- otherwise H-covered Si(110), band of the Si-H stretch of SiH bonded to three Si (one mode per cell) at the reacting site after the step SiH3* → SiH* + H2(g) (at two bonded surface atoms (Ge-SiH3 and Ge-H)), 1.3 nm² cell: r²SCAN+rVV10 (remark: not checked against measurements; this method's intensities are noisy on Si and Ge, and weak ones by twofold or more; the product may have lower forms) out-of-plane IR intensity per cell 3.4 km/mol
- C2/Mo<sub>5</sub>Si<sub>3</sub>(110) (Si-terminated): r²SCAN+rVV10//rev-vdW-DF2 (remark: the same calculation in rev-vdW-DF2 missed its lab check) formation energy w.r.t. CH<sub>4</sub>(g) + H<sub>2</sub>(g) 4.61 eV